Simulation summary

crystal; symmetry; functional; number of electrons in occupied 2p states per C atom; centre of gravity of the occupied C 2p states with respect to the top of the valence band [eV]; number of electrons in occupied 1s states per H atom; centre of gravity of the occupied H 1s states with respect to the top of the valence band [eV]; number of electrons in occupied 2p states per N atom; centre of gravity of the occupied N 2p states with respect to the top of the valence band [eV]
C12H16ClN; P21; r2SCAN+rVV10; 2.9; -4.05; 0.7; -5.23; 3.5; -6.98